compound, system, functional, product-state length of the new Si-Br bond [Å]
(111) surface of silicon with one F atop every top-layer Si atom, "etch step (*Si)3Si• + Br2(g) → (*Si)3SiBr + Br(g) (the dangling bond taking Br from Br2), lateral cell area of 1.15 nm²", r²SCAN+rVV10, 2.22